Simulation summary

We ran r2SCAN+D4 on gold monoselenide [C2/m, no. 12] and found that its B0 is 29 GPa.
We ran r²SCAN on Rb6BaPb8O12 (rubidium barium lead oxide) [R3, no. 146] and found that its B0 is 20 GPa.